{"formula": "(11-20) AuGaS2 surface", "sg": "No. 166", "case": "slab thickness = 3.6 Å", "xc": "PBEsol", "ionization potential (IP) [eV]": 6.15}
{"formula": "TiMnS4", "sg": "No. 10", "case": "2D form, 1L", "xc": "r2SCAN+rVV10", "ionization potential (IP) [eV]": 5.92}
{"formula": "(110) ordered MgS0.5Se0.5 surface", "sg": "No. 122", "case": "slab thickness = 6.1 Å", "xc": "PBEsol+D3(BJ)", "ionization potential (IP) [eV]": 6.03}
{"formula": "(010) MgCdSSe surface", "sg": "No. 26", "case": "slab thickness = 14.4 Å", "xc": "r²SCAN", "ionization potential (IP) [eV]": 6.38}
{"formula": "(110) Al2CO surface", "sg": "No. 122", "case": "slab thickness = 4.7 Å", "xc": "r²SCAN", "ionization potential (IP) [eV]": 4.91}
{"formula": "(11-20) La2ZnPtO6 surface", "sg": "No. 148", "case": "slab thickness = 5.7 Å", "xc": "PBEsol", "ionization potential (IP) [eV]": 5.51}
{"formula": "ordered In2S1.5Se1.5", "sg": "No. 6", "case": "2D form, 1L", "xc": "rVV10", "remark": "doubtful", "ionization potential (IP) [eV]": 5.15}
{"formula": "CoO8Cl2", "case": "2D form", "xc": "r2SCAN+rVV10", "ionization potential (IP) [eV]": 7.66}
{"formula": "(11-20) MgCd3SeTe3 surface", "sg": "No. 156", "case": "slab thickness = 6.8 Å", "xc": "PBEsol", "ionization potential (IP) [eV]": 5.63}
{"formula": "(010) K2PdS2 surface", "sg": "No. 36", "case": "slab thickness = 22.9 Å", "xc": "HISS+SOC", "ionization potential (IP) [eV]": 4.11}
{"formula": "(100) LiAgSO4 surface", "sg": "No. 82", "case": "slab thickness = 12.7 Å", "xc": "WC", "ionization potential (IP) [eV]": 6.60}
{"formula": "In3GaP4", "sg": "I-42m", "case": "(100) surface, 8.7 Å film", "xc": "r2SCAN+D3(BJ)-ATM", "ionization potential (IP) [eV]": 5.49}
{"formula": "(11-20) HgSbAs surface", "sg": "No. 160", "case": "slab thickness = 5.8 Å", "xc": "HSE06", "ionization potential (IP) [eV]": 4.72}
{"formula": "Rb2PdN2O4Cl2", "sg": "Cmce", "case": "(100) surface, 7.6 Å film", "xc": "HSE06", "ionization potential (IP) [eV]": 6.23}
{"formula": "ordered GaSe0.75S0.25", "sg": "No. 12", "case": "2D form, 1L", "xc": "LDA", "remark": "doubtful", "ionization potential (IP) [eV]": 5.88}
{"formula": "(001) Sr2SiO4 surface", "sg": "No. 70", "case": "slab thickness = 16.1 Å", "xc": "r2SCAN+D4", "ionization potential (IP) [eV]": 6.01}